First-principles data

When Bi₂Te₂S (R3̄m) is calculated with PET-OMAD-S+D3(BJ) (machine-learned potential) (remark: without LO-TO splitting), the highest zone-center phonon is 205 cm-1.

When CdHgZnS₃ (Cm) is calculated with Stillinger-Weber (force field) (remark: without LO-TO splitting), the highest zone-center phonon is 438 cm-1.

We ran PBE on TaNbSi (P3m1) (remark: without LO-TO splitting) and found that its highest zone-center phonon is 415 cm-1.

We ran PBE on CoCu₂ (P3̄m1) (remark: without LO-TO splitting) and found that its highest zone-center phonon is 236 cm-1.

When PdNi₂ (I4/mmm) is calculated with MEAM (force field) (remark: without LO-TO splitting), the highest zone-center phonon is 255 cm-1.

We ran SevenNet-0 (machine-learned potential) on NiCuAl₂ (P4/mmm) (remark: doubtful: it relaxed to a cell whose proportions differ from the given one's by over 8%; without LO-TO splitting) and found that its highest zone-center phonon is 303 cm-1.

We ran PET-MAD-S 1.6 (machine-learned potential) on ZrTiW2N2 (Amm2) (remark: without LO-TO splitting) and found that its highest zone-center phonon is 739 cm-1.

When ordered Sc₀.₅In₀.₅N (C2/m) is calculated with SevenNet-l3i5 (machine-learned potential) (remark: without LO-TO splitting), the highest zone-center phonon is 554 cm-1.

When BiSbSeTe₂ (P2/m) is calculated with PBE+D3(BJ) (remark: without LO-TO splitting), the highest zone-center phonon is 168 cm-1.

When IrCoSi₂ (P2₁) is calculated with PBE (remark: without LO-TO splitting), the highest zone-center phonon is 406 cm-1.

When CoNi₃ (I4/mmm) is calculated with PET-OMat-S (machine-learned potential) (remark: without LO-TO splitting), the highest zone-center phonon is 275 cm-1.

When RbLuOS (R3m) is calculated with MACE-MPA-0 (machine-learned potential) (remark: without LO-TO splitting), the highest zone-center phonon is 356 cm-1.